compound, space group, functional, result
Ca2YRhO6, P21/c, r2SCAN, mean Bader basin volume V_Bader of Ca 11.8 Å3; mean Bader basin volume V_Bader of Y 11.9 Å3; mean Bader basin volume V_Bader of Rh 10.1 Å3; mean Bader basin volume V_Bader of O 13.5 Å3
GaLaBa, P4/nmm, r2SCAN, mean Bader basin volume V_Bader of Ba 35.3 Å3; mean Bader basin volume V_Bader of La 29.2 Å3; mean Bader basin volume V_Bader of Ga 45.9 Å3
Sc6SnSb2Se3, C2/m, r2SCAN, mean Bader basin volume V_Bader of Sc 12.0 Å3; mean Bader basin volume V_Bader of Sn 36.3 Å3; mean Bader basin volume V_Bader of Sb 36.7 Å3; mean Bader basin volume V_Bader of Se 31.1 Å3
C4H4N6S2, C2/c, r²SCAN+rVV10, mean Bader basin volume V_Bader of C 7.4 Å3; mean Bader basin volume V_Bader of H 4.1 Å3; mean Bader basin volume V_Bader of N 14.2 Å3; mean Bader basin volume V_Bader of S 24.4 Å3